DFT results

When neutral antisite S on the Pb sublattice (site 2 of 2) in Pb3Sn3S4Se2 (P-1) (36-atom cell) is calculated with HSE06, the calculated widest gap near the Fermi level is 0.655 eV and the calculated gap between filled and empty levels is 0.655 eV.
When Au substituting for Pd (site 2 of 4) in Pd9Cu2Bi (P4/mmm) (1 in 18) is calculated with SevenNet-0 (machine-learned potential), the substitution energy is -0.13 eV.
We ran PBEsol on La3Pt2AuIn3 intermetallic (P-62m) and found that its volume is 23.6 Å³/atom.
When the neutral Cd self-interstitial in Cd6S5Se (P2/m) (48-atom cell) is calculated with r2SCAN, the largest shift of a host atom is 0.610 Å.
We ran optB88-vdW on the (010) face of Al2AsSb (R-3m) (5.7 Å film) (remark: doubtful: it includes the strain energy of another functional's geometry) and found that its surface energy is 0.85 J/m2.
When Si6CSn3Ge2 (C2) is calculated with SevenNet-0 (machine-learned potential), the shear modulus (Hill average) is 23.16 GPa, the Young's modulus (Hill average) is 62.50 GPa, the highest zone-centre vibration of the computed cell is 564.3 cm⁻¹, the energy of mixing from Si6CGe5 and Si6CSn5 in the C2 structure is 6.623 meV/atom, the Poisson's ratio (Hill average) is 0.349 and the longitudinal speed of sound in a polycrystal is 4.798 km/s.
We ran PBEsol on a (100) film of CsRbCaCl4 (about 8 Å thick) and found that its lattice constant a is 5.301 Å, its lattice constant b is 16.67 Å, its mean distance to the nearest neighbour is 2.840 Å and its height between the outermost atoms is 5.769 Å.
When Ag14InSn (P4/mmm) is calculated with r2SCAN+rVV10, the density of states within about 0.4 eV of the Fermi level is 0.273 states/eV per atom.
We ran r2SCAN on Ga3Al2N2P3 (I-4m2) and found that its volume is 16.0 Å³/atom.
We ran r2SCAN on BaAuSn (Imm2) and found that its density of states within about 0.2 eV of the Fermi level is 0.315 states/eV per atom.
We ran HSE06 on the (001) face of magnesium iridium oxide MgIr2O6 (P4_2/mnm) (13.9 Å film) and found that its density of states within about 0.2 eV of the Fermi level is 0.410 states/eV per atom.
When Ti-site Sb in barium zirconium titanium oxide Ba2ZrTiO6 (P4mm) (1 in 4) is calculated with PBEsol+SOC (remark: doubtful: the moment doesn't fit the electron count, so bands are partly filled on this k-mesh), the net spin moment of the cell is 0.734 μB, the largest spin moment on one atom is 0.405 μB and the largest orbital moment on one atom, in size is 0.014 μB.
We ran PBEsol+DMFT on FeCo5Ga2 intermetallic (I4/mmm) and found that its largest lasting moment of a d shell in the paramagnet is 2.526 μB and its largest instantaneous moment of a d shell is 2.754 μB.
We ran MS0 on a neutral vacant Se site in Rb2FeSe2O6 (R-3m) (44-atom cell, from the pure elements) (remark: doubtful: it includes the strain energy of another functional's geometry) and found that its defect formation energy is 0.94 eV.
When AgAuSn (F-43m) is calculated with PBEsol, the lowest optical phonon at the zone centre (negative if imaginary) is 110.9 cm⁻¹.
We ran HSE06 on the (100) face of Mg3Rh2Zn4 intermetallic (C2/m) (12.5 Å film) and found that its calculated band gap is 0.00 eV.
We ran r2SCAN on Pt-site Zn in FeCoPtNi5 intermetallic (P4/mmm) (1 in 4) and found that its substitution energy is -0.01 eV.
We ran HSE06 on the (001) face of wolframite-type InNbO4 (7.7 Å film) and found that its electron affinity is 3.43 eV.
We ran r2SCAN on Ru6CoCuAl8 intermetallic (P4/mmm) (remark: doubtful) and found that its density of states within about 0.4 eV of the Fermi level is 0.532 states/eV per atom.
We ran PBEsol on B1 InN and found that its density of states within about 0.4 eV of the Fermi level is 0.179 states/eV per atom.
We ran PBEsol on the strontium tungsten fluoride SrWF5 (C2/c) and found that its density of states within about 0.4 eV of the Fermi level is 0.782 states/eV per atom.
When a neutral Ca vacancy in CaB2NbO6 (R-3) (40-atom cell, from the pure elements) is calculated with r2SCAN, the defect formation energy is 3.20 eV.
We ran r2SCAN on the (110) surface of WMo2Ge4Si2 (Fmm2) (8.0 Å film) and found that its surface energy is 1.98 J/m2.
When TiNb2CN2 (I4/mmm) is calculated with r2SCAN, the volume is 10.6 Å³/atom.
We ran LDA on the (10-10) face of Cu4Al intermetallic (P-3m1) (9.1 Å film) and found that its density of states within about 0.2 eV of the Fermi level is 0.309 states/eV per atom.
When a neutral Y vacancy (next to 2 Pt and 14 Zn) in Y3Pt2Zn9 (C2/m) (28-atom cell, from the pure elements) is calculated with HSE06 (remark: doubtful: it includes the strain energy of another functional's geometry), the defect formation energy is 3.29 eV.
We ran HSE06 on CoNiCu5 intermetallic (C2/c) and found that its net moment is 0.41 μB/atom.
When ZrAuIn (P63/mmc) is calculated with PBEsol, the lowest optical phonon at the zone centre (negative if imaginary) is 38.79 cm⁻¹.
We ran HSE06 on the (010) face of Sr2ZnNAs (P2_1/m) (6.0 Å film) and found that its mean distance to the nearest neighbour is 2.277 Å, its distance between the film's outermost nuclei is 5.307 Å and its shortest distance between two atoms is 1.835 Å.
We ran r2SCAN on Hg6SSe2Te3 (P1) and found that its calculated gap between filled and empty levels is 0.000 eV.
We ran r2SCAN+D3(BJ) on a neutral vacant Rh site in lanthanum ruthenium rhodium arsenide LaRuRhAs2 (I-4m2) (25-atom cell) and found that its density of states within about 0.4 eV of the Fermi level is 0.504 states/eV per atom.
We ran r2SCAN on the (110) surface of Ag2GeTe3 (Cmc21) (19.8 Å film) and found that its electron affinity is 4.60 eV.